Simulation summary

Fe4Ge (I4/m) (spins parallel) was studied in r2SCAN, where its net magnetization equals 2.06 μB/atom.
BeCd<sub>5</sub>S<sub>4</sub>Te<sub>2</sub> (No. 156) was studied in PBEsol, where its formation energy from the elements equals -0.52 eV/atom.
Within PBEsol, Hf<sub>4</sub>Ni<sub>4</sub>TlInSb<sub>2</sub> (No. 82) is found to have a formation energy from the elements of -0.56 eV/atom.
Within DD-RSH-CAM, MgGa<sub>2</sub>SnN<sub>4</sub> (No. 25) (under uniaxial strain of -3.6% in the [010] direction) is found to have a calculated minimum direct band gap of 1.967 eV.